Computed values

According to HSE06, Ta on Se's site in free-standing monolayer 2H-WSe2 (remark: such sites, shapes and spins missed their lab check) has a net magnetic moment from spin at q = -1 of 0.0 Bohr magnetons, a minimum Ta–W distance for defect charge -1 of 2.50 Å and a Ta Bader charge, charge state -1 of 0.86 e. At the rev-vdW-DF2 level, the splitting of surface-bound CH2C(O)CHCCH into surface-bound CH2CCHCCH and O on the Al/Ir-terminated (110) face of IrAl already carrying 11.7 adsorbed aluminum atoms per square nanometer (1.02 nm² cell) (remark: this method missed its lab check on clean surfaces' barriers; the surface itself rearranges; an adsorbed state may be short-lived) shows a reverse activation barrier from the separately adsorbed products of 2.11 eV. According to HSE06 on r2SCAN geometries, an In atom (bonded to 5 O; 3.90 Å from the defect) at an O vacancy (charge +2; the missing O was bonded to 4 In; nearest metals In at 2.3 Å, In at 2.4 Å, In at 2.5 Å, In at 2.8 Å and In at 3.0 Å) in amorphous oxide of In and Ga in the atomic ratio 2:1 (remark: such values missed their lab check, which had only other elements; a learned potential made the glass) has a ¹¹⁵In NQCC (C_Q) of -116 MHz. According to collision-limit rate theory on ωB97M-V//ωB97X-D3(BJ), the gas-phase protolysis ScHBr2 + H2 → ScH2Br + HBr (remark: this method missed its lab check on rates; no saddle was found, and the real rate may be far lower) has a log10 of an upper bound on the high-pressure-limit rate coefficient in cm³ molecule⁻¹ s⁻¹ at 100 °C of -37.7, a log10 of an upper bound on the high-pressure-limit rate coefficient in cm³ molecule⁻¹ s⁻¹ at 200 °C of -31.4, a log10 of an upper bound on the high-pressure-limit rate coefficient in cm³ molecule⁻¹ s⁻¹ at 300 °C of -27.3 and a log10 of an upper bound on the high-pressure-limit rate coefficient in cm³ molecule⁻¹ s⁻¹ at 400 °C of -24.4. At the PBEsol on r2SCAN geometries level, interstitial Be in V2AlC (P63/mmc) (remark: not checked against measurements) shows a solution energy of Be relative to bulk Be of 1.92 eV. At the r²SCAN level, one N atom captured by the Ti monovacancy in hexagonal Ti5Si3 (pentatitanium trisilicide) (P6_3/mcm) (the lowest of the inequivalent Ti sites, N next to 5 Ti, including the vacancy's formation, N taken from N2 gas, removed Ti referred to the pure element) (remark: not checked against measurements; a site further from the vacancy may bind it more) shows a heat of solution without zero-point correction of 0.09 eV and a zero-point-corrected energy of solution ΔE_sol of 0.10 eV. According to HSE06 on r2SCAN geometries, a Zn atom (with a share of the trapped electrons; neighbours O at 1.96, 2.04 and 2.17 Å; nearest metal Zn at 2.48 Å; 4.04 Å from the defect) at interstitial H (charge -1; as a hydroxyl; nearest metals Zn at 2.5 Å, Zn at 2.6 Å, Zn at 2.6 Å, In at 2.7 Å and In at 2.7 Å) in amorphous oxide of In and Zn in the atomic ratio 1:2 (remark: such values missed their lab check; a learned potential made the glass; it may ionize in a larger cell; metals trap two of the electrons, and in HSE06 such forms are almost never as stable as charge +1; includes a lasting rearrangement of the glass) has a ⁶⁷Zn C_Q of 24.6 MHz and an asymmetry parameter η of the electric field gradient tensor of 0.71. According to r²SCAN, an O atom (bonded to 1 Ga and 2 Zn; 3.03 Å from the defect) at an O vacancy holding one H (charge -1; as H on metal; the missing O was bonded to 2 Ga and 1 Zn; nearest metals Ga at 1.9 Å, Zn at 2.1 Å, Ga at 2.6 Å, Zn at 3.0 Å and Zn at 3.1 Å) in amorphous oxide of Ga and Zn in the atomic ratio 1:1 (remark: such values missed their lab check; a learned potential made the glass; metals trap two of the electrons) has a ¹⁷O NMR quadrupolar coupling parameter C_Q of 5.71 MHz and an asymmetry parameter η of the electric field gradient tensor of 0.60. At the r2SCAN molecular dynamics level, the recoil ejection of H2O from the surface of hydroxylated α-cristobalite SiO2(101) (4.9 OH/nm², as single silanols) with 1.2 HF/nm² added (kick along the outward normal to the group H2O as a whole, which has no covalent bonds to the surface and whose H lies 0.12 Å below the highest atom, 1.63 nm² cell at 0 K) (remark: not checked against measurements; may be off, as the trajectory didn't conserve energy well) shows an estimated outward kinetic energy of the ejected H2O after a recoil of 0.8522 eV of 0.02 eV. At the B3LYP-D4/C-PCM with 12 explicit outer waters level, aqueous-phase [Ba(H2SiO4)(H2O)8] (capped square antiprismatic, singlet, ligand bound by 1 O, protonated at O ×2; ligand, in any protonation state: silicate) shows a ⟨r(Ba–O_lig)⟩ of 2.796 Å, an average Ba–OH₂ bond length of 2.913 Å, a total number of HBs donated to the outer solvating waters of 12 and a number of hydrogen bonds accepted from outer-sphere water molecules of 10. At the optB88-vdW//rev-vdW-DF2 level, the reaction SiH4* → SiH3* + H* on Si-terminated NiSi2(111) precovered with 5.2 CH2CHCH2 per nm² (1.15 nm² cell) (remark: the same calculation in rev-vdW-DF2 missed its lab check on clean surfaces' barriers; the surface itself rearranges; the layer has a lower arrangement that the search missed; the search may have missed a lower arrangement of the layer) shows an Ea from the adsorbed reactant of 1.51 eV and a reverse activation barrier from the separately adsorbed products of 1.97 eV. At the transition-state theory on r2SCAN+rVV10 level, the reaction Si-O + NH3 → Si-NH2 + H-O of one molecule with one Si-O bond in amorphous-phase CaMgSi2O6 (at one 1.7 Å bond picked for a low transition state, with the attacked Si bonded to 5 O, and the leaving O to 2 Si at an angle of 126° to the bond) (remark: not checked against measurements; a learned potential made the glass; other bonds change too; the search is unsure in glasses with a metal; rough, as the saddle's unstable mode wasn't resolved; no tunnelling or back reaction) shows a lg r at 400 °C (reaction frequency r per bond in s⁻¹, gas uptake equilibrated at 1 bar) of -4.4 and a lg r at 900 °C (reaction frequency r per bond in s⁻¹, gas uptake equilibrated at 1 bar) of -0.6.